r²SCAN+rVV10 run on TlSrTbBr6 [P-31c] finished: formation energy = -1.9 eV per atom
r²SCAN run on SrCa2Mg2In2 [R-3m] finished: field gradient Vzz (Sr) = -1.35 ×10²¹ V/m², field gradient's asymmetry (Sr) = 0.00, quadrupole coupling size (Sr) = 9.96 MHz, highest NQR line (Sr) = 1.66 MHz, field gradient Vzz (Ca) = -0.17 ×10²¹ V/m², field gradient's asymmetry (Ca) = 0.00
r²SCAN run on FrTbO2 [P63/mmc] finished: distance to the next valence band = 0.17 eV
r²SCAN shifted to the HSE06 gap run on LiMoO2(AsO4) [Pna21] finished: refractive index at 589 nm (along a) = 2.02, refractive index at 589 nm (along b) = 2.18, refractive index at 589 nm (along c) = 2.03
r²SCAN+rVV10 run on C9H6CoN6O2 [C2/m] finished: density = 1.92 g/cm³
r²SCAN+rVV10 run on Rb2NaAmCl6 [C2/m] finished: electron density of states mass = 10 m_e, effective density of conduction states at 300 K = 8.5e+20 per cm³, distance to the next conduction band of its spin = 2.53 eV, hole mass = 14 m_e, hole density of states mass = 8.7 m_e, effective density of valence states at 300 K = 6.5e+20 per cm³
r²SCAN run on TbAl2Si2 [P-3m1] finished: colour CIELAB (L*) = 73, colour CIELAB (a*) = 0.00, colour CIELAB (b*) = -2, colour CIELAB (C*) = 2
r²SCAN+U+rVV10 run on KVCl4 [I-4] finished: volume = 28 Å³ per atom
r²SCAN+rVV10 run on K4PaNp3S8 [R-3m] finished: site moments (Pa) = 1.09 μB, site moments (Np) = 3.69 μB
r²SCAN+rVV10 run on Cs2MgI2Br2 [I4/mmm] finished: quadrupole coupling size (Mg) = 5.14 MHz, highest NQR line (Mg) = 1.54 MHz, field gradient Vzz (I) = 24.7 ×10²¹ V/m², field gradient's asymmetry (I) = 0.20, quadrupole coupling size (I) = 410 MHz, highest NQR line (I) = 122 MHz
r²SCAN run on Au13Ge2 [P-1] finished: field gradient Vzz (Ge) = 3.38 ×10²¹ V/m², field gradient's asymmetry (Ge) = 0.65, quadrupole coupling size (Ge) = 16.0 MHz, highest NQR line (Ge) = 2.57 MHz
r²SCAN+rVV10 run on RbEuSiS4 [P212121] finished: field gradient Vzz (Rb) = 3.03 ×10²¹ V/m², field gradient's asymmetry (Rb) = 0.49, quadrupole coupling size (Rb) = 9.78 MHz, highest NQR line (Rb) = 5.08 MHz, field gradient Vzz (Si) = -0.98 ×10²¹ V/m², field gradient's asymmetry (Si) = 0.49
r²SCAN run on Gd2Si2O7 [P21/c] finished: hole mass (at 21° from a) = 2.9 m_e, hole mass (at 15° from [101]) = 3.2 m_e, hole mass (along b) = 3.9 m_e
r²SCAN run on ScHfIr6 [P4/mmm] (remark: metallic, and in good metals electrons carry most of the heat) finished: bulk over shear modulus = 1.92, longitudinal sound speed = 5.04 km/s, transverse sound speed = 2.79 km/s, mean sound speed = 3.11 km/s, Debye temperature = 374 K, minimum lattice thermal conductivity = 0.96 W/(m K)
r²SCAN run on SrCu(TeO3)2 [C2/c] finished: energy above hull = 51 meV/atom, cohesive energy = 4.24 eV/atom, density = 5.04 g/cm³, formation energy with spin-orbit coupling = -1.500 eV/atom
r²SCAN run on ScAgSn [P-62m] finished: colour CIELAB (L*) = 76, colour CIELAB (a*) = 2, colour CIELAB (b*) = -1, colour CIELAB (C*) = 2
r²SCAN run on KMgAlH6 [P312] finished: quadrupole coupling size (Mg) = 2.55 MHz, highest NQR line (Mg) = 0.764 MHz, field gradient Vzz (Al) = 0.131 ×10²¹ V/m², field gradient's asymmetry (Al) = 0.00, quadrupole coupling size (Al) = 0.465 MHz, highest NQR line (Al) = 0.140 MHz
r²SCAN run on Sc4TiAu5 [P4/mmm] finished: states at the Fermi level per eV per atom of its element (Sc 3d) = 0.72, states at the Fermi level per eV per atom of its element (Ti 3d) = 1.08, states at the Fermi level per eV per atom of its element (Au 5d) = 0.093
r²SCAN run on Na5SrNbP4 [Cc] finished: calculated band gap = 1.6 eV
r²SCAN run on SrPu(PO4)2 [C2/m] finished: hole mass (along b) = 8.8 m_e, hole mass (normal to the bc plane) = 9.3 m_e, hole mass (along c) = 46 m_e
r²SCAN run on LiSc(BH4)4 [Ccc2] finished: r2SCAN gap without the coupling = 5.13 eV
r²SCAN+U run on K6NiSi2O8 [P-1] finished: electron mass (at 6° from [1−10]) = 2.4 m_e, electron mass (at 9° from the normal to the ab plane) = 4.1 m_e
r²SCAN run on Fe2Pd3Pt2 [C2/m] finished: states at the Fermi level = 0.56 per eV per atom
r²SCAN run on Ca3Ag2In [P4/mmm] finished: interband ε2 (0.5 eV) = 46, interband ε2 (0.75 eV) = 32, interband ε2 (1 eV) = 19, interband ε2 (1.25 eV) = 12, interband ε2 (1.5 eV) = 7.5, interband ε2 (2 eV) = 6.3
r²SCAN+rVV10 run on Ba2MgTe3 [Pnma] finished: mean Bader basin volume (Ba) = 29.5 Å³, mean Bader basin volume (Mg) = 7.3 Å³, mean Bader basin volume (Te) = 52.3 Å³
r²SCAN shifted to the HSE06 gap run on BaHf(PO4)2 [P-3] finished: onset of direct absorption at 1 per μm = 6.99 eV, calculated onset above band gap = 0.06 eV, onset of direct absorption at 10 per μm = 7.16 eV, direct absorption at 589 nm = 0.00 per μm, efficiency of an ideal solar cell 0.5 μm thick by direct absorption = 0.0 %
r²SCAN run on RbAgTc2O8 [C2/m] finished: energy above hull = 30 meV/atom, cohesive energy = 4.75 eV/atom, density = 4.26 g/cm³
r²SCAN run on SrPd5As2 [Immm] finished: mean Bader charge (Sr) = 1.44 e, mean Bader charge (Pd) = -0.24 e, mean Bader charge (As) = -0.13 e
r²SCAN run on Gd4Zr3O12 [P-1] finished: elastic constant (C44) = 82.4 GPa, elastic constant (C55) = 80.8 GPa, elastic constant (C66) = 93.5 GPa, elastic constant (C14) = -6.8 GPa, elastic constant (C15) = 0.5 GPa, elastic constant (C16) = 1.7 GPa
r²SCAN+rVV10 run on La6AgSe5 [C2/m] finished: states at the Fermi level per eV per atom of its element (Ag 4d) = 0.034, states at the Fermi level per eV per atom of its element (La 5d) = 0.82, states at the Fermi level per eV per atom of its element (La 4f) = 0.14, states at the Fermi level per eV per atom of its element (Se 4p) = 0.073
GW (G0W0 from r²SCAN) run on Cd4Te2SeS [I-42m] finished: calculated least direct gap = 1.60 eV, quasiparticle weight at valence top = 0.77, quasiparticle weight at conduction bottom = 0.79, calculated band gap with spin-orbit coupling = 1.40 eV, calculated least direct gap with spin-orbit coupling = 1.40 eV
r²SCAN+rVV10 run on Ta2PtTe6 [C2/m] finished: formation energy = -0.4 eV per atom